| Compound | Space group | System | Method | Total magnetic moment per cell [μ_B] | Maximum atom-resolved spin moment [μ_B] |
|---|---|---|---|---|---|
| monoclinic InLuBa2Se5 | P21 | neutral indium monovacancy (V_{In}), simulation box of 36 atoms | AM05 | 1 | 0.444 |